- alpha-triphosphorus pentanitride [C2/c, No. 15], carbon-on-nitrogen substitution (site 2 of 3), 1/20 substitution: BLYP (remark: doubtful: it includes the strain energy of another functional's geometry) substitution energy E<sub>sub</sub> 3.11 eV
- TiRu3Al2 [P4/mmm], (101) surface, 11.4 Å film: DFT-PBEsol surface formation energy 2.83 J/m^2
- RuO3 [P6322], (11-20) surface, 7.1 Å film: HSE12 (remark: doubtful) calculated lowest direct bandgap 0.430 eV
- La<sub>4</sub>PdRh<sub>3</sub> [Cm, No. 8]: DFT-r2SCAN average volume per atom 24.1 Å³ per atom
- Pb3SnS4 [P21/m], (010) surface, 10.3 Å film: r2SCAN+rVV10 surface formation energy 0.52 J/m^2
- Y<sub>2</sub>ZrIr<sub>3</sub> [P6<sub>3</sub>/mmc, No. 194]: DFT-PBEsol calculated band gap 0.00 eV
- BaIr<sub>2</sub>In<sub>5</sub> [Immm, No. 71], (100) surface, 6.5 Å slab: DFT-HSE06 work function φ 3.74 eV
- Zr3NbGa2C2 [P3m1], neutral Ga vacancy (next to 6 Ga, 3 Nb and 3 Zr), 32-atom cell, from the pure elements: DFT-r2SCAN E<sub>form</sub> 2.83 eV